Calculated properties

crystal; symmetry; method; lattice constant a [Å]; lattice constant c [Å]
YAlO3; R32; DFT (PBEsol); 5.335; 13.77